First-principles data

amorphous SiO2 with 4.1 OH per nm², carrying the product of O-H* + RuCp2 → O-Ru(C5H5)* + CpH, reaction Ru(C5H5)* + H2 → RuH(C5H5)* + H* (with that H on an atom that held the fragment), 1.45 nm² surface unit cell, gas-phase pressure of 10 Pa by transition-state theory on ωB97M-V//r2SCAN+rVV10 (remark: not checked against measurements; one patch of a glass that a learned potential made; the precursor's own reaction is doubtful; the product can fall back, so it assumes a further step that takes 1 s; the slab has a lower form) → log10 of the net rate per site in s⁻¹ at 150 °C, for this reaction in the absence of competing ones -17.0, log10 of the net rate per site in s⁻¹ at 250 °C, for this reaction in the absence of competing ones -15.8, log10 of the net rate per site in s⁻¹ at 350 °C, for this reaction in the absence of competing ones -15.0, log10 of the net rate per site in s⁻¹ at 450 °C, for this reaction in the absence of competing ones -14.4